Calculated properties

Zr2WSi2 [P4/mbm] was studied in r2SCAN, where its bulk modulus B0 equals 181 GPa.